Within DFT-r2SCAN, Zn3PbS4 (space group R3m, #160) (on the lattice of PbCd3S4) is found to have a hole effective mass (harmonic mean over directions) of 0.602 m0.

ZnHgCd2S4 (space group P3m1, #156) (+1.6% biaxial strain in the (0001) plane, other dimensions held) was studied in PBE+D3(BJ), where its hole effective mass (harmonic mean over directions) equals 0.252 m0, its total energy per atom referenced to zero strain equals 4.735 meV per atom and its ⟨σ∥⟩ (tension positive) equals 1.898 GPa.

Within PBE+D3(BJ), ZrSn2S6 (space group P-3m1, #164) (on the lattice of Sn2PtS6) (remark: doubtful) is found to have a hole effective mass (harmonic mean over directions) of 0.511 m0.

A sheet of As2Te3 (+2.4% biaxial strain in its plane) was studied in DFT-PBE, where its hole effective mass (harmonic mean over directions) equals 0.638 m0, its total energy per atom referenced to zero strain equals 5.698 meV per atom and its average in-plane stress (tensile positive) equals 0.988 N/m.

Within DFT-r2SCAN, Al2BiLaO6 (space group R32, #155) is found to have a hole effective mass (harmonic mean over directions) of 1.817 m0.

Al3Ga4As7 (space group Cm, #8) (-1.2% biaxial strain in the (100) plane) was studied in DFT (LDA), where its hole effective mass (harmonic mean over directions) equals 0.157 m0, its total energy per atom referenced to zero strain equals 3.232 meV per atom and its ⟨σ∥⟩ (tension positive) equals -1.972 GPa.

Within PW91, ordered Si0.5Ge0.5 (space group Pm, #6) (-0.8% uniaxial strain along [010]) (remark: doubtful: the gap is so narrow that the bands may be inverted) is found to have a hole effective mass (harmonic mean over directions) of 0.141 m0.

LiBiO2 (space group P4mm) was studied in vdW-DF2, where its hole effective mass (harmonic mean over directions) equals 1.367 m0.

BaO (space group P4/nmm, #129) was studied in r2SCAN+rVV10 (remark: doubtful), where its hole effective mass (harmonic mean over directions) equals 1.637 m0.

BaAl2ZrO6 (space group R32) was studied in RPBE, where its hole effective mass (harmonic mean over directions) equals 1.082 m0.

AlGa2ScN4 (space group Pm, #6) (-2% uniaxial strain along [010]) was studied in revPBE (remark: doubtful), where its hole effective mass (harmonic mean over directions) equals 0.588 m0.

Within DFT (LDA), ZnCd2MgTe4 (space group Cm, #8) (+4.5% shear strain between [100] and [010]) is found to have a hole effective mass (harmonic mean over directions) of 0.209 m0, a total energy per atom referenced to zero strain of 2.483 meV per atom and a shear stress component of 0.558 GPa.

Within rSCAN, ordered Ge0.125Si0.875 (space group Amm2, #38) (+1% biaxial strain in the (100) plane) is found to have a hole effective mass (harmonic mean over directions) of 0.200 m0.

Within DFT-PBEsol, AlGaSe3 (space group Cm, #8) is found to have a hole effective mass (harmonic mean over directions) of 0.747 m0.

Within DFT-PBE, Nb2NaCsO6 (space group P4/mmm, #123) (remark: doubtful) is found to have a hole effective mass (harmonic mean over directions) of 0.997 m0.

ordered Sn0.5Si0.5O2 (space group P2, #3) (+0.75% uniaxial strain along [010]) was studied in DFT-PBE (remark: doubtful), where its hole effective mass (harmonic mean over directions) equals 5.611 m0.

Within DFT-PBE, ordered Mg0.5Zn0.5F2 (space group Cmmm, #65) (remark: doubtful) is found to have a hole effective mass (harmonic mean over directions) of 2.268 m0.

ordered Hg0.125Mg0.875Te (space group Pm, #6) was studied in DFT-PBEsol, where its hole effective mass (harmonic mean over directions) equals 0.372 m0.

HfSi2N4 (space group P2_1/m, #11) (on the lattice of GeSi2N4) was studied in DFT-PBEsol, where its hole effective mass (harmonic mean over directions) equals 1.509 m0.

Within DFT-r2SCAN, In2AlP2As (space group P3m1) is found to have a hole effective mass (harmonic mean over directions) of 0.194 m0.

In2SrS4 (space group Cccm, #66) (+3% shear strain between [010] and [100]) was studied in PW91, where its hole effective mass (harmonic mean over directions) equals 0.916 m0.

Sr2OI2 (space group Cmmm, #65) was studied in revPBE (remark: doubtful), where its hole effective mass (harmonic mean over directions) equals 0.581 m0.

Mg3ZnO4 (space group Imm2) (-1% uniaxial strain along [100]) was studied in rSCAN, where its hole effective mass (harmonic mean over directions) equals 2.018 m0.

MgCdZn2S4 (space group P3m1) was studied in DFT-r2SCAN, where its hole effective mass (harmonic mean over directions) equals 0.578 m0.